DFT-r2SCAN predicts that CaZn₂(O₂)(PO₄)₂ (C2/c) has an effective hole mass along a direction tilted 3° from the normal to the a–b plane of 9.7 m_e, an effective hole mass parallel to b of 11 m_e and a hole eff. mass (3° from a) of 16 m_e.

r²SCAN+rVV10 predicts that Rb2Ga2As2O (C2/m) has an energy separation between the two highest valence bands of 0.01 eV.

r²SCAN+rVV10 gives Ta₂Se₃ (C2/m) a R at λ = 450 nm of 30 %, a R at λ = 550 nm of 38 %, a R at λ = 633 nm of 34 % and a R at λ = 650 nm of 33 %.

r²SCAN+U predicts that Tl₂MgMnF₆ (Fm3̄m) has a mean atomic volume of 14 Å^3/atom.

DFT-r2SCAN predicts that Sc₂ZrPtO (P4/mmm) has a principal EFG component Vzz at the Sc site of 1.43 ×10²¹ V/m², an EFG asymmetry parameter η at the Sc site of 0.49, a Sc quadrupolar coupling constant CQ (absolute value) of 7.60 MHz, a highest nuclear quadrupole resonance frequency of scandium of 1.59 MHz, a principal EFG component Vzz at the Zr site of -0.16 ×10²¹ V/m² and an EFG asymmetry parameter η at the Zr site of 0.00.

DFT-r2SCAN predicts that Ca₂In₃Sn (Pmm2) has a mean Bader charge on calcium atoms of 1.31 e, a mean Bader charge on indium atoms of -0.58 e and a mean Bader charge on tin atoms of -0.86 e.

DFT-r2SCAN predicts that CdSbS₂Cl (Pnma) has a calculated Eg of 2.0 eV.

DFT-HSE06 predicts that Cs₃RbRh₂O₆ (C2/m) has a maximum absolute site-projected moment within Rh spheres of 0.44 μB and a maximum absolute site-projected moment within O spheres of 0.19 μB.